Simulation summary

Sc3Si2Zn4 (P-62m) by GGA-PBEsol (remark: without LO-TO splitting) -> ω_max(Γ) 349 cm⁻¹
Re2SSe2Te (P-1) by rVV10 (remark: without LO-TO splitting) -> ω_max(Γ) 411 cm⁻¹
Nb4Si3W (I4/mcm) by PET-OMat-S (machine-learned potential) (remark: without LO-TO splitting) -> ω_max(Γ) 412 cm⁻¹
Ge2Ta2Ti (P4/mbm) by GGA-PBEsol (remark: without LO-TO splitting) -> ω_max(Γ) 331 cm⁻¹
AgFe2Pd6 (C2/m) by EAM (force field) (remark: without LO-TO splitting) -> ω_max(Γ) 218 cm⁻¹
Ag2In2Sn (P4/mbm) by GGA-PBEsol (remark: without LO-TO splitting) -> ω_max(Γ) 163 cm⁻¹
O6Ta2Ti (P4_2/mnm) by MACE-MPA-0 (machine-learned potential) (remark: without LO-TO splitting) -> ω_max(Γ) 660 cm⁻¹
BaCoGe2Rh (I-4m2) by PET-OMat-S (machine-learned potential) (remark: without LO-TO splitting) -> ω_max(Γ) 274 cm⁻¹
IrNi3 (P4/mmm) by GGA-PBEsol (remark: without LO-TO splitting) -> ω_max(Γ) 277 cm⁻¹
Co4Rh (I4/mmm) by MACE-MPA-0 (machine-learned potential) (remark: without LO-TO splitting) -> ω_max(Γ) 226 cm⁻¹
C3Nb2VW (R3m) by PET-MAD-S 1.6 (machine-learned potential) (remark: without LO-TO splitting) -> ω_max(Γ) 637 cm⁻¹
RhNi4 (I4/mmm) by MACE-MPA-0 (machine-learned potential) (remark: without LO-TO splitting) -> ω_max(Γ) 253 cm⁻¹